First-principles data

At the LAK on r²SCAN geometries level, a Zn atom (bonded to 4 O; 2.97 Å from the defect) at an O vacancy (charge +2; the missing O was bonded to 1 Ga and 2 Zn; nearest metals Zn at 2.3 Å, Zn at 3.0 Å, Ga at 3.4 Å, Zn at 3.5 Å and Ga at 3.6 Å) in amorphous InGaZnO4 (remark: such values missed their lab check; a learned potential made the glass; includes a lasting rearrangement of the glass) shows a ⁶⁷Zn NQCC (C_Q) of 33.6 MHz.